DFT results

Ba(OH)Br·2H$_{2}$O in P4/nmm was studied in r2SCAN+rVV10, where its hull distance equals 0.0 meV/atom, its E$_{coh}$ equals 3.96 eV/atom and its crystallographic density D$_{x}$ equals 3.75 g/cm³.
Ge1 N2 Sr1 in I$\bar{4}$2d was studied in DFT (r2SCAN), where its largest ω$_{LO}$ among the polar modes equals 805 1/cm.
Within HSE06 + SOC, hole transport in gallium sulfide (Ga$_{7}$S$_{10}$) in R32 (remark: The holes are so heavy that they may hop rather than move in bands, which the calculation assumes) is found to have a thermopower S with 1e+18 carriers/cm³ at room temperature of 717 μV K⁻¹, a thermopower S with 1e+19 carriers/cm³ at room temperature of 518 μV K⁻¹, a thermopower S with 1e+20 carriers/cm³ at room temperature of 318 μV K⁻¹ and a thermopower S with 1e+21 carriers/cm³ at room temperature of 106 μV K⁻¹.
Ni1 Se3 Si1 in C2/m was studied in r2SCAN+rVV10, where its vib. free energy (50 K) equals 38 meV/atom, its vib. free energy (100 K) equals 34 meV/atom, its vib. free energy (200 K) equals 16 meV/atom, its vib. free energy (298 K) equals -12 meV/atom, its vib. free energy (600 K) equals -139 meV/atom and its vib. free energy (1000 K) equals -366 meV/atom.